- Heusler MnPd2In, +1.5% equibiaxial strain in (001), other strain components zero: WC calculated band gap 0.0 eV